Heusler Pd2ZrAl (space group Fm-3m), (100) surface, ending in ZrAl over 2 Pd / DFT-r2SCAN / vacuum work function: 3.71 eV
bixbyite scandium sesquioxide, Cl_i diffusion, charge state -1 / RPA+ on r2SCAN's orbitals (remark: In r2SCAN a form with the displaced host atom further from the guest, or the host further rearranged, lies up to 0.6 eV below the lowest compact form; this method missed its lab check) / Em (3D): 1.83 eV
(1-11) triclinic Ba2NdMoO6 surface (space group #2), outermost layer O, subsurface O and O / r2SCAN+U (remark: 4f moments left out) / magnetic moment within the atomic spheres of the uppermost Mo atoms: 0.43 μB
La0.467Y0.533Ir3B2 (space group #191), randomly substituted solid solution / DFT-r2SCAN / average first-neighbour La–La interatomic distance: 3.10 Å / mean first-shell distance R for La–Y pairs: 3.13 Å / mean first-shell distance R for La–Ir pairs: 3.18 Å / mean first-shell distance R for La–B pairs: 3.17 Å / average first-neighbour Y–Y interatomic distance: 3.12 Å / mean first-shell distance R for Y–Ir pairs: 3.15 Å
Y2O3 (space group Ia-3), Si migration by the vacancy mechanism, bixbyite, on Y's site, paired with a vacancy of Y, charge -2 / DFT-HSE06 / Em (3D): 2.83 eV / energy of the highest-lying transition state in which the impurity atom moves: 2.15 eV
Pb3SnTe4 (space group P4/mmm), (111) surface, ending in PbTe over SnTe, from the bulk band edges / r2SCAN+rVV10 / E_vac − E_VBM: 4.20 eV
rhombohedral indium(II) telluride (InTe) (space group #166), Br at the Te position (Br_Te) / DFT-HSE06 (remark: further charges may be stable) / (1+/1-) level relative to the valence band maximum: 0.87 eV / (1+/1-) level's depth below the conduction band minimum: 0.09 eV
Ge4Se9 (space group Pca21), interstitial H / r2SCAN+rVV10 with HSE06 band edges / (1+/1-) level relative to the valence band maximum: 1.38 eV / (1+/1-) level's depth below the conduction band minimum: 0.90 eV
triclinic Ru3Al2Si3 (space group #2), B at the Si position (B_Si), Wyckoff position 2i (0.27, 0.03, 0.52) / DFT-HSE06 / (0/1-) level relative to the valence band maximum: 0.00 eV / (0/1-) level's depth below the conduction band minimum: 0.60 eV
La3WO6(BO3) (space group P63), (10-10) surface, ending in 2 O over O / DFT-r2SCAN / position of filled surface states above the valence band edge: 0.52 eV / direction-averaged surface stress (tensile positive): 0.2 N/m
triclinic diniobium pentoxide (Nb2O5) (space group #1), F at the O position (F_O), site 1a: 0.86 0.31 0.41 / r2SCAN with HSE06 band edges (remark: further charges may be stable) / number of unpaired electrons in the +1 charge state: 0.00 / number of unpaired electrons in the 0 charge state: 1
InAsS3 (space group Cmc21), As vacancy / r2SCAN+rVV10 with HSE06 band edges (remark: further charges may be stable) / (1+/3-) level relative to the valence band maximum: 0.51 eV / (1+/3-) level's depth below the conduction band minimum: 0.99 eV
cubic Ti3AlC4 (space group #221), dilute O at the C position (O_C) / DFT-r2SCAN (remark: with a chemical potential of 0.0 eV for the replaced atom) / solution energy referenced to the solute's elemental chemical potential: -6.49 eV
cubic Tl7Ag36Te22 (space group #225) / r2SCAN+rVV10 / total DOS at the Fermi energy calculated with SOC: 0.21 per eV per atom
In1.5Sc4.5WO12 (space group #148), randomly substituted solid solution / DFT-r2SCAN / V/N: 11.6 A^3/atom
4H-carborundum, P–H defect pair (P_C–H_i) / DFT-HSE06 / binding energy (positive if bound) for Fermi energy at the valence band edge: -0.34 eV / binding energy (positive if bound) for Fermi energy at mid-gap: 0.53 eV / binding energy (positive if bound) for Fermi energy at the conduction band edge: 0.93 eV / binding energy (positive if bound) for neutral defects: 2.87 eV
celestine (strontium sulphate) (space group #62), Cl at the O position (Cl_O), Wyckoff position 4c at (0.2, 0.25, 0.54) / r2SCAN with HSE06 band edges / (0/1-) level relative to the valence band maximum: 3.91 eV / (0/1-) level's depth below the conduction band minimum: 4.18 eV
Sn2P2Se6 (space group P21/c), (010) surface, ending in Se over half a plane of Se and Sn / r2SCAN+rVV10 / vertical relaxation of surface selenium (negative towards the centre of the slab): 0.00 Å
orthorhombic Cs2RbInP2 (space group #72), P vacancy (V_P), in the growth limit that most favours this defect / r2SCAN+rVV10 with HSE06 band edges / energy of defect formation with the Fermi level at the gap centre: 0.73 eV
Ge0.743Sr0.257Te (space group Fm-3m), random alloy / r2SCAN+rVV10 / V/N: 30.4 A^3/atom
SnBrCl (space group Pnma), (001) surface, ending in Br over Sn / r2SCAN+rVV10 / surface energy: 0.25 J m⁻²
trigonal Cd2MnI6 (space group #162) / r2SCAN+U+rVV10 / monolayer electron affinity χ: 3.74 eV / monolayer thickness between outermost atomic centers: 3.40 Å / lattice strain on going from bulk to free-standing monolayer: 0.0 % / centre-to-centre layer separation in the crystal: 6.88 Å / distance of closest approach between atoms of different layers: 4.22 Å
β-trisilicon tetranitride (space group #176), Ge–Hf defect pair (Ge_Si–Hf_Si) / DFT-HSE06 / (0/2-) level relative to the valence band maximum: 4.38 eV / (0/2-) level's depth below the conduction band minimum: 1.39 eV
(101) orthorhombic Ba2CaWN4 surface (space group #70), outermost layer Ba, subsurface Ca / DFT-r2SCAN / surface energy: 0.73 J m⁻²
(010) monoclinic SrLaI4 surface (space group #15), outermost layer 2 I, subsurface Sr / r2SCAN+rVV10 / vacuum work function: 2.78 eV
rhombohedral diantimony tritelluride, Te diffusion via vacancies, ion charge: -2, path: the easiest / HSE06 on a learned potential's paths / activation energy for migration: 0.59 eV
tetragonal BaSi2P2 (space group #105), C at the P position (C_P) / r2SCAN with HSE06 band edges / PL FWHM (300 K, electron capture, initial charge 0): 0.35 eV
(11-1) monoclinic HgCd5O6 surface (space group #12), outermost layer O, subsurface 2 Cd / DFT-r2SCAN / vertical relaxation of surface oxygen (negative towards the centre of the slab): -0.13 Å
hexagonal Tb3CuSnS7 (space group #173), Ni at the Sn position (Ni_Sn) / r2SCAN with HSE06 band edges (remark: further charges may be stable) / number of unpaired electrons in the 0 charge state: 0.00 / number of unpaired electrons in the -1 charge state: 3 / number of unpaired electrons in the -2 charge state: 2 / number of unpaired electrons in the -4 charge state: 2
orthorhombic yttrium(III) fluoride (space group #62), F_i diffusion, ion charge: -1, path: the easiest / r2SCAN on a learned potential's paths / activation energy for migration: 0.09 eV
BiCuS2 (space group Pnma), interstitial Cu / r2SCAN+rVV10 with HSE06 band edges / (1+/0) level relative to the valence band maximum: 1.28 eV / (1+/0) level's depth below the conduction band minimum: 0.01 eV
rhombohedral HgSbAs (space group #160) / r2SCAN+rVV10 / formation energy per atom: 0.07 eV per atom